Ba2PbF6 in #71, -0.8% equibiaxial strain in (010) by optB88-vdW → lowest optical phonon at the zone centre (negative if imaginary) 61.71 cm⁻¹
LiInO2 in #141 by DFT-PBEsol → lowest optical phonon at the zone centre (negative if imaginary) 125.6 cm⁻¹
ZrAuGe2 in #129 by MACE-MPA-0 (machine-learned potential) → lowest optical phonon at the zone centre (negative if imaginary) 19.93 cm⁻¹
W2NiAl3 in #166 by rev-vdW-DF2 → lowest optical phonon at the zone centre (negative if imaginary) 115.2 cm⁻¹
Rb2SnZn2Te4 in C2/m by PET-MAD-S 1.6 (machine-learned potential) → lowest optical phonon at the zone centre (negative if imaginary) 41.98 cm⁻¹
Ta2Nb2CN3 in #25 by PET-OMat-S (machine-learned potential) → lowest optical phonon at the zone centre (negative if imaginary) 115.7 cm⁻¹
BaSrSc2Se6 in #8, in the unit cell of BaSrSc2Te6 by DFT-PBEsol → lowest optical phonon at the zone centre (negative if imaginary) -56.01 cm⁻¹, mean electronic relative permittivity 6.142, long-wavelength refractive index (mean over directions) 2.478
RbK3N4F2 in #8 by PET-MAD-S 1.6 (machine-learned potential) → lowest optical phonon at the zone centre (negative if imaginary) 69.70 cm⁻¹
ScNbO4 in Cmc21, +1.6% biaxial strain in the (001) plane by DFT (r2SCAN) → lowest optical phonon at the zone centre (negative if imaginary) 13.05 cm⁻¹
CoNi3Cu2Sn2 in #69, at 6 GPa by DFT (r2SCAN) → lowest optical phonon at the zone centre (negative if imaginary) 78.37 cm⁻¹
GaAl7Sb8 in P3m1 by DFT-PBEsol → lowest optical phonon at the zone centre (negative if imaginary) 23.82 cm⁻¹, mean lattice thermal conductivity at 300 K 24.78 W/(m K), lattice thermal conductivity across the c axis at 300 K 26.80 W/(m K), lattice thermal conductivity along the c axis at 300 K 20.72 W/(m K), mean lattice thermal conductivity at 300 K with a single isotope of each element 25.17 W/(m K)
AgMgAsS4 in I-4 by DFT-PBEsol → lowest optical phonon at the zone centre (negative if imaginary) 63.34 cm⁻¹, mean electronic relative permittivity 7.565, long-wavelength refractive index (mean over directions) 2.751, birefringence (extraordinary less ordinary index) -0.104
SrRu2O6 in #162 by SevenNet-l3i5 (machine-learned potential) → lowest optical phonon at the zone centre (negative if imaginary) 107.6 cm⁻¹
K2RuO2Cl4 in I4/mmm by DFT (r2SCAN) (remark: doubtful: two programs disagree under PBEsol) → lowest optical phonon at the zone centre (negative if imaginary) -132.1 cm⁻¹
Na3MnH6 in #148 by hybrid DFT (HSE06) → lowest optical phonon at the zone centre (negative if imaginary) -154.0 cm⁻¹
MgZn2O3 in #156, +4.5% equibiaxial strain in (0001) by DFT-PBEsol → lowest optical phonon at the zone centre (negative if imaginary) 83.43 cm⁻¹